{"compound": "NbCoGe", "space_group": "Pnma", "method": "r²SCAN", "energy of formation [eV/atom]": -0.44}
{"compound": "Sr₂IrZn", "space_group": "R3m", "system": "La incorporated on the Sr sublattice (La_Sr) (site 1 of 2), site fraction 1/14", "method": "PET-OMat-S (machine-learned potential)", "substitution energy [eV]": -0.49}
{"compound": "Ta4CdC2As", "space_group": "Amm2", "method": "r²SCAN", "density of states within about 0.4 eV of the Fermi level [states/eV per atom]": 0.321}
{"compound": "RhAl₃S₆", "space_group": "R3̄", "system": "(112̄0) face, film thickness 6.0 Å", "method": "HISS", "theoretical band gap [eV]": 1.82}